Computed values

[r2SCAN+rVV10 shifted to the HSE06 gap] Rb₃NpSb₃Se₈ (No. 166): computed excess of the optical onset over the energy gap = 0.47 eV, energy at which direct absorption first reaches 10 per micrometre = 2.66 eV, α at 589 nm (direct transitions only) = 1.9 per μm, ideal solar conversion efficiency of a 0.5 micron thick PV cell without phonon-assisted absorption = 16.8 %